Simulation summary

| crystal | symmetry | method | remark | result |
|---|---|---|---|---|
| Ca4Bi2O | I4/mmm | r2SCAN+rVV10 | - | D_calc 5.41 g/cc; energy relative to competing phases -65 meV/atom; crystal binding energy relative to isolated atoms 4.16 eV/atom |
| Pb16Ti15VO48 | I4/mmm | r2SCANh | the magnetic order is undecided | net spin moment 0.01 Bohr magnetons per atom |